PBEsol (partly with r2SCAN force constants) + T-matrix and Boltzmann transport predicts that Na on C's site in 3C-SiC (F-43m) (charge +3, Na relaxed off the site, no free-carrier scattering, 1e20 defects/cm³) (remark: the same calculation in r2SCAN missed its lab check on dopants that give free carriers; the defect's scattering is probably a little low; from a small supercell, whose images affect the defect strongly; rough, as a distortion around the defect is nearly unstable) has a lattice thermal conductivity at room temperature with a boundary scattering length of 20 nm of 27.5 W/(m·K), a lattice thermal conductivity at room temperature with a boundary scattering length of 100 nm of 57.5 W/(m·K) and a lattice thermal conductivity at room temperature with a boundary scattering length of 1000 nm of 91.5 W/(m·K).